{"compound": "tetragonal SrPt2Cd2 intermetallic", "space_group": "#139", "method": "r²SCAN", "r2SCAN resistivity of a square wire of width 8 nm at 300 K [μΩ-cm]": 17.6}
{"compound": "hexagonal BaAu2H (barium gold hydride)", "space_group": "#187", "method": "r²SCAN", "r2SCAN resistivity of a square wire of width 8 nm at 300 K [μΩ-cm]": 34.7}
{"compound": "tetragonal AcPt2Be2C (actinium platinum beryllium carbide)", "space_group": "#139", "method": "r²SCAN", "r2SCAN resistivity of a square wire of width 8 nm at 300 K [μΩ-cm]": 19.7}
{"compound": "orthorhombic LuMgInGa intermetallic", "space_group": "#47", "method": "r²SCAN", "r2SCAN resistivity of a square wire of width 8 nm at 300 K [μΩ-cm]": 24.6}
{"compound": "tetragonal Na4IrGe (sodium iridium germanide)", "space_group": "#129", "method": "r²SCAN", "r2SCAN resistivity of a square wire of width 8 nm at 300 K [μΩ-cm]": 31.1}
{"compound": "tetragonal TiPd3 intermetallic", "space_group": "#139", "method": "r²SCAN", "r2SCAN resistivity of a square wire of width 8 nm at 300 K [μΩ-cm]": 28.7}
{"compound": "hexagonal YAlSi (yttrium aluminum silicide)", "space_group": "#187", "method": "r²SCAN", "r2SCAN resistivity of a square wire of width 8 nm at 300 K [μΩ-cm]": 92.7}
{"compound": "Ca3SnH", "space_group": "Pm-3m", "method": "r²SCAN", "r2SCAN resistivity of a square wire of width 8 nm at 300 K [μΩ-cm]": 46.8}
{"compound": "tetragonal Nb3Re intermetallic", "space_group": "#123", "method": "r²SCAN", "r2SCAN resistivity of a square wire of width 8 nm at 300 K [μΩ-cm]": 15.0}
{"compound": "cubic Li2PdSb (lithium palladium antimonide)", "space_group": "#216", "method": "r²SCAN", "r2SCAN resistivity of a square wire of width 8 nm at 300 K [μΩ-cm]": 26.5}
{"compound": "MAX-phase Ti2GeC", "method": "r²SCAN", "r2SCAN resistivity of a square wire of width 8 nm at 300 K [μΩ-cm]": 27.7}
{"compound": "orthorhombic ZrTa2Tc2Os intermetallic", "space_group": "#65", "method": "r²SCAN", "r2SCAN resistivity of a square wire of width 8 nm at 300 K [μΩ-cm]": 20.0}
{"compound": "tetragonal MgPt intermetallic", "space_group": "#123", "method": "r²SCAN", "r2SCAN resistivity of a square wire of width 8 nm at 300 K [μΩ-cm]": 11.0}
{"compound": "orthorhombic YThB2N2", "space_group": "#38", "method": "r²SCAN", "r2SCAN resistivity of a square wire of width 8 nm at 300 K [μΩ-cm]": 16.7}
{"compound": "tetragonal CaRu2As2 (calcium ruthenium arsenide)", "space_group": "#139", "method": "r²SCAN", "r2SCAN resistivity of a square wire of width 8 nm at 300 K [μΩ-cm]": 31.6}
{"compound": "orthorhombic ZrTa2Tc2Ru intermetallic", "space_group": "#65", "method": "r²SCAN", "r2SCAN resistivity of a square wire of width 8 nm at 300 K [μΩ-cm]": 19.2}
{"compound": "tetragonal NbMoGe4 (niobium molybdenum germanide)", "space_group": "#123", "method": "r²SCAN", "r2SCAN resistivity of a square wire of width 8 nm at 300 K [μΩ-cm]": 36.8}
{"compound": "Ti3Tc2Ag7", "space_group": "P4/mmm", "method": "r²SCAN", "r2SCAN resistivity of a square wire of width 8 nm at 300 K [μΩ-cm]": 29.1}
{"compound": "cubic Ni2AlSi (nickel aluminum silicide)", "space_group": "#225", "method": "r²SCAN", "r2SCAN resistivity of a square wire of width 8 nm at 300 K [μΩ-cm]": 22.3}
{"compound": "cubic Sc3ZrN4 (scandium zirconium nitride)", "space_group": "#221", "method": "r²SCAN", "r2SCAN resistivity of a square wire of width 8 nm at 300 K [μΩ-cm]": 25.7}
{"compound": "CrB-type CaSi", "space_group": "Cmcm", "method": "r²SCAN", "r2SCAN resistivity of a square wire of width 8 nm at 300 K [μΩ-cm]": 42.2}
{"compound": "tetragonal Pt3Be intermetallic", "space_group": "#123", "method": "r²SCAN", "r2SCAN resistivity of a square wire of width 8 nm at 300 K [μΩ-cm]": 10.7}
{"compound": "PtTe", "space_group": "R-3m", "method": "r²SCAN", "r2SCAN resistivity of a square wire of width 8 nm at 300 K [μΩ-cm]": 29.3}
{"compound": "beta-MgPd3", "method": "r²SCAN", "r2SCAN resistivity of a square wire of width 8 nm at 300 K [μΩ-cm]": 20.1}